Simulation summary

When Ru₂TiSc (space group Fm3̄m, #225) (spin-orbit: if heavy) is calculated with phonons alone in r²SCAN, at 300 K, the phonon-limited resistivity at 300 K in r2SCAN, with any correction for spin-orbit coupling is 5.88 μΩ cm and the mean free path of electrons at 300 K in r2SCAN, with any correction for spin-orbit coupling is 18.2 nm. We ran phonons alone in r²SCAN, at 300 K on Al₈Cu₃Pd (space group Pm3̄m, #221) (spin-orbit: if heavy) and found that its phonon-limited resistivity at 300 K in r2SCAN, with any correction for spin-orbit coupling is 6.37 μΩ cm and its mean free path of electrons at 300 K in r2SCAN, with any correction for spin-orbit coupling is 17.6 nm. When Cu₁₅Y₂Ca (space group P6/mmm, #191) (spin-orbit: if heavy) is calculated with phonons alone in r²SCAN, at 300 K, the phonon-limited resistivity at 300 K in r2SCAN, with any correction for spin-orbit coupling is 9.94 μΩ cm and the mean free path of electrons at 300 K in r2SCAN, with any correction for spin-orbit coupling is 11.5 nm. We ran phonons alone in r²SCAN, at 300 K on Mg8CuAg2In3 (space group P4/mmm) (spin-orbit: if heavy) and found that its phonon-limited resistivity at 300 K in r2SCAN, with any correction for spin-orbit coupling is 7.93 μΩ cm and its mean free path of electrons at 300 K in r2SCAN, with any correction for spin-orbit coupling is 14.5 nm.